Calculated properties

Q: What does DD-PBE0 on HSE06 geometries give for N on O's site next to interstitial Cu in α-Al2O3 [R-3c] (charge +2, spin 1, about C1 symmetry, nucleus: O with 4 Al at 1.90 to 2.09 Å and 1 Cu at 1.94 Å, 1.94 Å from the atom with the most spin, mean of 2 alike)?
A: The isotropic hyperfine parameter a for ¹⁷O is -22.0 MHz, the ¹⁷O dipolar hyperfine coupling T (A∥ = a_iso + 2T) is -11.2 MHz and the Voronoi spin population of the atom is 0.118 electrons.

Task: estimate the DD-PBE0 on HSE06 geometries result for Ba on Hf's site next to C on O's site in monoclinic HfO2 [P21/c] (charge +1, spin 1/2, on the O site with 3 Hf at a mean 2.08 Å, about C1 symmetry, nucleus: O with 4 Hf at 2.09 to 2.25 Å, 2.62 Å from the atom with the most spin) (remark: this charge is never the stable one).
Answer: isotropic hyperfine parameter a for ¹⁷O -12.3 MHz, ¹⁷O dipolar hyperfine coupling T (A∥ = a_iso + 2T) -3.09 MHz, quadrupolar coupling constant χ of oxygen-17 -1.06 MHz and Voronoi spin population of the atom 0.022 electrons